Formula; Space group; System; Theory; Remark; Result
wurtzite AlN; P6₃mc; Fe_Al, in its lowest form at each charge; HSE; not checked against measurements; "shift of the defect formation energy on -1.5% hydrostatic volume change, q = +1, Fermi level pinned at the valence band maximum 27 meV; shift of the defect formation energy on +1.5% hydrostatic volume change, q = +1, Fermi level pinned at the valence band maximum -27 meV; ΔE_form (-2% biaxial strain, (001) plane, q = +1, E_F at VBM) 21 meV; ΔE_form (+2% biaxial strain, (001) plane, q = +1, E_F at VBM) -25 meV; change in defect formation energy at -1% strain under uniaxial stress along [100], charge state +1, Fermi level at the VBM -2 meV; change in defect formation energy at +1% strain under uniaxial stress along [100], charge state +1, Fermi level at the VBM -3 meV"
wurtzite GaN; P63mc; vacancy of Ga, in its lowest form at each charge; HSE; "the spin is unsure; not checked against measurements"; "shift of the defect formation energy on -1.5% hydrostatic volume change, q = +1, Fermi level pinned at the valence band maximum 122 meV; shift of the defect formation energy on +1.5% hydrostatic volume change, q = +1, Fermi level pinned at the valence band maximum -133 meV; ΔE_form (-2% biaxial strain, (001) plane, q = +1, E_F at VBM) 243 meV; ΔE_form (+2% biaxial strain, (001) plane, q = +1, E_F at VBM) -217 meV; formation enthalpy change of the defect in charge state +1 with uniaxial loading along [100] to -1% strain, preferred orientation, Fermi energy at the valence-band edge 81 meV; formation enthalpy change of the defect in charge state +1 with uniaxial loading along [100] to +1% strain, preferred orientation, Fermi energy at the valence-band edge -20 meV"
low quartz (SiO₂); -; Naᵢ, in its lowest form at each charge; HSE; not checked against measurements; "shift of the defect formation energy on -1.5% hydrostatic volume change, q = +1, Fermi level pinned at the valence band maximum 43 meV; shift of the defect formation energy on +1.5% hydrostatic volume change, q = +1, Fermi level pinned at the valence band maximum -33 meV; ΔE_form (-2% biaxial strain, (001) plane, q = +1, E_F at VBM) 161 meV; ΔE_form (+2% biaxial strain, (001) plane, q = +1, E_F at VBM) -103 meV; formation enthalpy change of the defect in charge state +1 with uniaxial loading along [100] to -1% strain, preferred orientation, Fermi energy at the valence-band edge 2 meV; formation enthalpy change of the defect in charge state +1 with uniaxial loading along [100] to +1% strain, preferred orientation, Fermi energy at the valence-band edge -34 meV"
diamond cubic Si; Fd-3m; Os_Si, in its lowest form at each charge; HSE; -; "formation energy change ΔE_form of the defect in charge state 0 for a -1.5% hydrostatic change in cell volume -16 meV; formation energy change ΔE_form of the defect in charge state 0 for a +1.5% hydrostatic change in cell volume 16 meV; strain-induced shift in formation energy under -2% in-plane biaxial strain on (001), charge state q = 0 -38 meV; strain-induced shift in formation energy under +2% in-plane biaxial strain on (001), charge state q = 0 20 meV; change in defect formation energy at -1% strain under uniaxial stress along [110], charge state 0 -8 meV; change in defect formation energy at +1% strain under uniaxial stress along [110], charge state 0 5 meV"
monoclinic HfO₂; -; V_O-V_O associate, in its lowest form at each charge; HSE; "the pair may not be bound; not checked against measurements"; "shift of the defect formation energy on -1.5% hydrostatic volume change, q = +2, Fermi level pinned at the valence band maximum -27 meV; shift of the defect formation energy on +1.5% hydrostatic volume change, q = +2, Fermi level pinned at the valence band maximum -16 meV; ΔE_form (-2% biaxial strain, (001) plane, q = +2, E_F at VBM) -191 meV; ΔE_form (+2% biaxial strain, (001) plane, q = +2, E_F at VBM) -43 meV; change in defect formation energy at -1% strain under uniaxial stress along [100], charge state +2, Fermi level at the VBM -42 meV; change in defect formation energy at +1% strain under uniaxial stress along [100], charge state +2, Fermi level at the VBM 30 meV"
3C-SiC; F-43m; P on Si's site next to interstitial H, in its lowest form at each charge; HSE; not checked against measurements; "formation energy change ΔE_form of the defect in charge state 0 for a -1.5% hydrostatic change in cell volume -8 meV; formation energy change ΔE_form of the defect in charge state 0 for a +1.5% hydrostatic change in cell volume 8 meV; strain-induced change in formation energy of the defect in charge state 0, most favourable orientation, (001) biaxial strain of -2% -6 meV; strain-induced change in formation energy of the defect in charge state 0, most favourable orientation, (001) biaxial strain of +2% 23 meV; E_form(ε = -1%) − E_form(ε = 0), uniaxial σ ∥ [110], q = 0, lowest-energy orientation -5 meV; E_form(ε = +1%) − E_form(ε = 0), uniaxial σ ∥ [110], q = 0, lowest-energy orientation 2 meV"
cubic diamond (C); -; S_C, in its lowest form at each charge; HSE; -; "shift of the defect formation energy on -1.5% hydrostatic volume change, q = +1, Fermi level pinned at the valence band maximum 354 meV; shift of the defect formation energy on +1.5% hydrostatic volume change, q = +1, Fermi level pinned at the valence band maximum -345 meV; change in defect formation energy at -2% biaxial strain in the (001) plane, most favorable orientation, charge state +1, Fermi level at the VBM 908 meV; change in defect formation energy at +2% biaxial strain in the (001) plane, most favorable orientation, charge state +1, Fermi level at the VBM -778 meV; formation enthalpy change of the defect in charge state +1 with uniaxial loading along [110] to -1% strain, preferred orientation, Fermi energy at the valence-band edge 223 meV; formation enthalpy change of the defect in charge state +1 with uniaxial loading along [110] to +1% strain, preferred orientation, Fermi energy at the valence-band edge -240 meV"
sapphire (Al₂O₃); -; C_Al, in its lowest form at each charge; HSE; not checked against measurements; "shift of the defect formation energy on -1.5% hydrostatic volume change, q = +1, Fermi level pinned at the valence band maximum 52 meV; shift of the defect formation energy on +1.5% hydrostatic volume change, q = +1, Fermi level pinned at the valence band maximum -62 meV; ΔE_form (-2% biaxial strain, (001) plane, q = +1, E_F at VBM) -81 meV; ΔE_form (+2% biaxial strain, (001) plane, q = +1, E_F at VBM) 214 meV; change in defect formation energy at -1% strain under uniaxial stress along [100], charge state +1, Fermi level at the VBM -10 meV; change in defect formation energy at +1% strain under uniaxial stress along [100], charge state +1, Fermi level at the VBM 41 meV"